We ran r2SCAN meta-GGA on Ba2SrWO6 (P21, monoclinic) and found that its ρ is 6.53 g/cm^3, its energy relative to the most stable decomposition products is 86 meV/atom and its cohesive energy of the solid is 6.00 eV/atom.
We ran r2SCAN meta-GGA on FeCo3H (Pm-3m) and found that its ρ is 8.45 g/cm^3, its energy relative to the most stable decomposition products is 133 meV/atom, its cohesive energy of the solid is 4.19 eV/atom and its DOS(E_F) is 0.83 per eV per atom.
When dimercury dichloride (HgCl) (C2/c, monoclinic) is calculated with r2SCAN+rVV10, the E_form is -0.70 eV/atom. Measurements on HgCl (tetragonal, I4/mmm) find a formation enthalpy of -132.6 kJ/mol, or -0.6872 eV/atom (298 K).
We ran r2SCAN meta-GGA on NH4HPI3 (P-1, triclinic) and found that its E_form is -0.31 eV/atom.
We ran DD-r2SCANH on Na5VO4F2 (P21) and found that its E_g^dir − E_g (DD-r2SCANH) is 0.11 eV.
We ran r2SCAN+rVV10 on UV2O6 (P-31m, trigonal) and found that its ρ is 7.07 g/cm^3, its energy relative to the most stable decomposition products is 0 meV/atom, its cohesive energy of the solid is 6.71 eV/atom and its DOS(E_F) is 0.31 per eV per atom.
When V3Cr2Al2C3 (R-3m, rhombohedral) (treated as non-magnetic) is calculated with r2SCAN meta-GGA, the compression modulus is 209 GPa.
We ran DFT (PBE) on Ta4AlGe (P4/nbm, tetragonal) and found that its E_form is -0.26 eV/atom.